1. P4/mmm SrNb4O6(001) on Im-3m V(100), fit 4: r²SCAN+rVV10 work of separation per unit area 2.33 J m-2, minimum interfacial distance 1.95 Å, contact potential difference V_CPD -0.805 eV
2. SrSe (100) with an AlSb (100) overlayer: r²SCAN+rVV10 work of separation per unit area 0.719 J m-2, minimum interfacial distance 2.52 Å, dipole-induced potential shift at the interface 2.09 eV
3. Ca₂Ge (100) with an InSb (100) overlayer, coincidence cell 2: r²SCAN+rVV10 work of separation per unit area 1.67 J m-2, minimum interfacial distance 2.67 Å, dipole-induced potential shift at the interface 1.85 eV
4. ScAl₃N₄ (010) [wurtzite (11-20)] with a SnSe₂ (0001) overlayer: r²SCAN+rVV10 work of separation per unit area 0.419 J m-2, minimum interfacial distance 2.79 Å, dipole-induced potential shift at the interface 0.565 eV
5. BaHCl (001) with a CuCrO₂ (1-102) overlayer: r²SCAN+rVV10 work of separation per unit area 0.540 J m-2, minimum interfacial distance 2.46 Å, dipole-induced potential shift at the interface 0.111 eV
6. P-3m1 ZrS2(0001) on Fm-3m CaTe(100): r²SCAN+rVV10 work of separation per unit area 0.305 J m-2, minimum interfacial distance 3.13 Å, dipole-induced potential shift at the interface 0.484 eV
7. P63/mmc Re(0001) on P63/mcm Ti5Si3(0001): r²SCAN+rVV10 work of separation per unit area 5.05 J m-2, minimum interfacial distance 2.51 Å, contact potential difference V_CPD 0.522 eV
8. WSi₂ (001) with a Co₂Al₉ (001) overlayer: r²SCAN+rVV10 work of separation per unit area 3.25 J m-2, minimum interfacial distance 2.09 Å, contact potential difference V_CPD -0.211 eV
9. cubic CsPbBr₃ (110) with a SnS (100) overlayer: r²SCAN+rVV10 work of separation per unit area 0.189 J m-2, minimum interfacial distance 3.42 Å, dipole-induced potential shift at the interface -0.240 eV
10. tetragonal GeO₂ (100) with a Cu₂GeTe₃ (010) overlayer: r²SCAN+rVV10 (remark: this method failed a lab check: work of separation) work of separation per unit area 0.409 J m-2
11. AgScSe₂ (10-10) with a Na₄OI₂ (001) overlayer: r²SCAN+rVV10 work of separation per unit area 0.195 J m-2, minimum interfacial distance 3.46 Å, dipole-induced potential shift at the interface -0.353 eV
12. Bi₂O₂Se (103) with a Na₂O (110) overlayer, coincidence cell 2: r²SCAN+rVV10 work of separation per unit area 0.970 J m-2, minimum interfacial distance 2.17 Å, dipole-induced potential shift at the interface -1.72 eV
13. Fd-3m YIr2(111) on P63/mmc Ru(0001): r²SCAN+rVV10 work of separation per unit area 4.01 J m-2, minimum interfacial distance 2.59 Å, contact potential difference V_CPD -1.63 eV
14. MoSe₂ (0001) with a NaInS₂ (10-11) overlayer: r²SCAN+rVV10 work of separation per unit area 0.285 J m-2, minimum interfacial distance 3.01 Å, dipole-induced potential shift at the interface -0.311 eV
15. Pna21 BeSiN2(010) on F-43m BP(110): r²SCAN+rVV10 work of separation per unit area 2.10 J m-2, minimum interfacial distance 1.60 Å, dipole-induced potential shift at the interface -1.14 eV
16. F-43m BP(110) on Pnma SrHfO3(001): r²SCAN+rVV10 work of separation per unit area 2.17 J m-2, minimum interfacial distance 1.46 Å, dipole-induced potential shift at the interface 2.30 eV